DFT results

Crystal, Case, Functional, Remark, Result
transition state of the gas-phase oxygen transfer Rh(acac)(CO) + N2O → RhO(acac)(CO) + N2, triplet path; acac: acetylacetonate, ωB97X-D3(BJ), -, magnitude of the imaginary frequency 205 cm-1; Rh-N distance (additional bond between the two reactants) 2.43 Å; Rh-N Mayer bond order (additional bond between the two reactants) 0.32; total Hirshfeld charge on the first reactant's atoms 0.36 e; net spin population on the first reactant's atoms 0.99
GaAs (gallium(III) arsenide), "Ni_{Ga} center, net magnetization 3 μB (q = 0), 2 μB (q = -1)", r²SCAN, -, mass-weighted displacement ΔQ between the charge states (0/-1) 2.29 amu^½ Å; largest displacement of an atom between the charge states (0/-1) 0.12 Å
WF₆ on the bare cobalt (0001) surface, molecularly adsorbed at 1.19 per nm², r2SCAN+rVV10, "this method missed its lab check; partly dissociated, with a bond stretched by over 18%", adsorption energy (negative if bound) -0.83 eV
gaseous SFCl, name: chlorofluorosulfur, binary-encounter-Bethe (BEB) theory on Hartree-Fock orbitals with an ωB97M-V threshold, not checked against measurements, total electron-impact ionization cross section at 70 eV 6.96 Å²; total electron-impact ionization cross section at 100 eV 6.88 Å²; total electron-impact ionization cross section at 200 eV 5.59 Å²; total electron-impact ionization cross section at 500 eV 3.34 Å²; total electron-impact ionization cross section at 1000 eV 2.04 Å²
amorphous InZnO_x (In/Zn = 1/1), "In atom (bonded to 6 O; to 5 O without the defect; 3.38 Å from the defect) at an O vacancy (charge +2; the missing O was bonded to 4 In; nearest metals In at 1.8 Å, In at 2.3 Å, In at 2.7 Å, In at 2.7 Å and In at 3.4 Å)", HSE06 on r2SCAN geometries, "such values missed their lab check, which had only other elements; a learned potential made the glass; the structure isn't a minimum in HSE06; includes a lasting rearrangement of the glass", quadrupole coupling C_Q of ¹¹⁵In -279 MHz
the reaction HN(CH3)2* → N(CH3)2* + H* on N/Ti-terminated TiN(100), -, rev-vdW-DF2, not checked against measurements, reaction energy (each species adsorbed separately) 0.65 eV
a regular Al-O bond near the interface of Al2O3 on Al0.25Ga0.75N(0001), "1.6 Å into the amorphous Al2O3 from interface 1, the Ga face, (0001), of Al0.25Ga0.75N against Al2O3, total charge 0, reaction: among the atoms of Al-O + HF, a step that breaks O-Al, Al-F, O-H and Al-F and forms O-H, O-Al, Al-F and Al-F", RPBE, one path at one site in one model; a more direct path may be much lower; not checked against measurements, forward barrier 2.45 eV; reverse barrier 0.20 eV
F atom elimination from SnF(OH)₂ upon gas-phase electron capture to leave the Sn(OH)₂⁻ anion, -, r2SCAN-D4//ωB97X-D3(BJ), not checked against measurements, thermochemical threshold energy at 0 K 2.47 eV
amorphous HfO2 between TiN(001) electrodes, O atom (bonded to 3 Hf at 2.06 to 2.07 Å; 4.1 Å into the amorphous HfO2 from the electrode's outer plane) in a stack, PBEsol ΔSCF on r2SCAN geometries, "atoms' shifts narrowly missed their lab check; one small model of the interface; the stack has a lower, rebuilt form; the oxide's binding energies are probably too high", "core-level O 1s binding energy (from the Fermi level, calibrated to one measured line) 531.27 eV"
the reaction SiBr4* → SiBr3* + Br* on Si-terminated tetragonal WSi2(112), -, optB88-vdW//rev-vdW-DF2, not checked against measurements, reaction energy (each species adsorbed separately) -1.69 eV
OH-terminated amorphous Al₂O₃ (7.2 OH nm⁻²), "reaction W(CO)6 → W(CO)5* + CO at a full inhibitor layer of aniline (bound by aniline + OH* → C6H6N* + H2O; 4.5 per nm²), lateral cell area 1.11 nm², under 10 Pa of gas", transition-state theory on rev-vdW-DF2//r2SCAN+rVV10, "not checked against measurements; from a constrained structure, not a true saddle; one patch of a glass that a learned potential made; the slab has a lower form; with estimated vibrations", log10 of the rate constant of the reaction from the adsorbed state in s⁻¹ (250 °C) -59.1
single Mo adatom on one pseudomorphic layer of Rh grown on Cu(111), -, r2SCAN+rVV10, this method missed its lab check on metal adatoms; the program warned about an electronic state; the slab's magnetism may be an artefact; the added element's arrangement is assumed, adsorption energy from the free atom (negative if bound) -4.071 eV